Simulation summary

When a film of YSe on AlN(0001) is calculated with r2SCAN, the interfacial energy is 1.46 J/m^2. When TiGe2 on AlSb(110) is calculated with r2SCAN, the interfacial energy is 1.15 J/m^2.